Task: estimate the HSE result for CdHOBr [P6_3mc, no. 186] (+4.5% biaxial strain in the (0001) plane, other dimensions held).
Answer: calculated direct band gap 2.869 eV